We ran PET-OMat-S (machine-learned potential) on the CoPd₃Ni₂(100) surface (space group C2/m, monoclinic) (12.8 Å film) and found that its E_surf is 1.38 J/m2.
When the bct Sn(100) surface (space group I4/mmm, tetragonal) (6.0 Å film) is calculated with LDA (VWN), the N(E) within ~0.4 eV of E_F is 0.497 states/eV per atom.
We ran PBE on the W₃GeSi₅(100) surface (space group Fmm2, orthorhombic) (6.8 Å film) and found that its N(E) within ~0.2 eV of E_F is 0.710 states/eV per atom.
We ran r2SCAN on a neutral Ag-on-Zn antisite in PtAgCuZn (space group Pmm2) (32-atom cell) and found that its N(E) within ~0.4 eV of E_F is 0.295 states/eV per atom.
We ran PBE on Ge_In (next to 4 P) in ordered In₀.₄Al₀.₆P₀.₈As₀.₂ (space group R3m, rhombohedral) (1 in 8) (remark: doubtful: the moment doesn't fit the electron count, so bands are partly filled on this k-mesh) and found that its total spin moment m_s of the cell is 0.670 μ_B and its highest spin magnetic moment among all atomic sites is 0.100 μ_B.
When the Cs₂O(112̄0) surface (space group R3̄m, rhombohedral) (6.4 Å film) is calculated with PBE (remark: doubtful), the shortest interatomic distance is 2.552 Å.
We ran PBEsol on a thin (112̄0)-oriented layer of ZrWC₂ (about 9 Å thick (on the ordered crystal's own axes), with Ti for the outermost W) and found that its calculated energy band gap is 0.00 eV.
When VW3 (space group Cmmm) is calculated with PET-MAD-S 1.6 (machine-learned potential), the formation energy per atom is -0.07 eV per atom.